First-principles data

Calculations on the (11-20) surface plane of Pb-Sn compound PbSn [R-3m] (10.2 Å slab) with DFT-PBEsol yield a mean distance to the nearest neighbour of 3.199 Å, a distance between the film's outermost nuclei of 8.339 Å and a shortest distance between two atoms of 3.148 Å.

Calculations on a two-dimensional structure of MoReS4 (molybdenum rhenium sulfide) [Pm] (2-layer) with PBE+D3(BJ) yield a mean distance to the nearest neighbour of 2.387 Å, a height between the outermost atoms of 9.328 Å and a mean spacing of the layers of 6.034 Å.

With DFT-PBEsol, we obtain for the (100) surface plane of Al2GaAs3 (aluminum gallium arsenide) [I-4m2] (4.0 Å slab) a mean distance to the nearest neighbour of 2.404 Å, a distance between the film's outermost nuclei of 3.176 Å and a shortest distance between two atoms of 2.397 Å.

Calculations on the (010) surface plane of Fe-Co compound Fe2Co [Fmmm] (9.9 Å slab) with DFT-PBEsol yield a mean distance to the nearest neighbour of 2.395 Å, a distance between the film's outermost nuclei of 7.983 Å and a shortest distance between two atoms of 2.345 Å.

With DFT-r2SCAN, we obtain for the BaNCSCl (010) surface [P21/m] (4.6 Å slab) a mean distance to the nearest neighbour of 1.948 Å, a distance between the film's outermost nuclei of 3.981 Å and a shortest distance between two atoms of 1.177 Å.

With r²SCAN+D3(BJ), we obtain for a sheet of Hf4ZrSe10 [C2/m] (2 layers) a mean distance to the nearest neighbour of 2.664 Å, a height between the outermost atoms of 9.344 Å and a mean spacing of the layers of 6.219 Å.

With DFT-PBEsol, we obtain for the (110) surface plane of TiCrN2 (titanium chromium nitride) [P4/mmm] (6.2 Å slab) a mean distance to the nearest neighbour of 2.041 Å, a distance between the film's outermost nuclei of 4.264 Å and a shortest distance between two atoms of 1.967 Å.

With DFT-PBEsol, we obtain for the (100) surface plane of LaNi2As2 (lanthanum nickel arsenide) [P4/nmm] (4.2 Å slab) a mean distance to the nearest neighbour of 2.428 Å, a distance between the film's outermost nuclei of 2.710 Å and a shortest distance between two atoms of 2.330 Å.

With rVV10, we obtain for a sheet of CoCrS2Br2 [Pmm2] (2 layers) a mean distance to the nearest neighbour of 2.380 Å, a height between the outermost atoms of 13.49 Å and a mean spacing of the layers of 7.903 Å.

Calculations on the (010) surface plane of Ba2LaTaO6 (barium lanthanum tantalum oxide) [C2/m] (6.0 Å slab) with DFT-PBEsol yield a mean distance to the nearest neighbour of 2.127 Å, a distance between the film's outermost nuclei of 4.824 Å and a shortest distance between two atoms of 1.856 Å.

Calculations on the ordered Zr0.5Ti0.5N (10-10) surface [R-3m] (4.5 Å slab) with DFT (LDA) yield a mean distance to the nearest neighbour of 1.981 Å, a distance between the film's outermost nuclei of 3.370 Å and a shortest distance between two atoms of 1.881 Å.

Calculations on a two-dimensional structure of ZnSnI4Br2 with DFT-PBEsol yield a mean distance to the nearest neighbour of 2.720 Å, a height between the outermost atoms of 3.409 Å, a lattice constant a of 6.852 Å, a lattice constant b of 12.09 Å, a mean distance from Br to its 2 nearest neighbours of 2.653 Å and a mean distance from I to its 2 nearest neighbours of 2.823 Å.

Calculations on the (11-20) surface plane of TlNaF2 (thallium sodium fluoride) [R-3m] (7.0 Å slab) with DFT-PBEsol yield a mean distance to the nearest neighbour of 2.268 Å, a distance between the film's outermost nuclei of 6.373 Å and a shortest distance between two atoms of 2.197 Å.

With DFT (LDA), we obtain for the α-La2S3 (010) surface (8.2 Å slab) a mean distance to the nearest neighbour of 2.718 Å, a distance between the film's outermost nuclei of 6.454 Å and a shortest distance between two atoms of 2.666 Å.

With DFT-PBEsol, we obtain for the ordered AlP0.4As0.6 (100) surface [Imm2] (7.9 Å slab) a mean distance to the nearest neighbour of 2.375 Å, a distance between the film's outermost nuclei of 6.535 Å and a shortest distance between two atoms of 2.331 Å.

With DFT-PBE, we obtain for the NbSiC2 (11-20) surface [P3m1] (4.8 Å slab) a mean distance to the nearest neighbour of 1.899 Å, a distance between the film's outermost nuclei of 3.451 Å and a shortest distance between two atoms of 1.770 Å.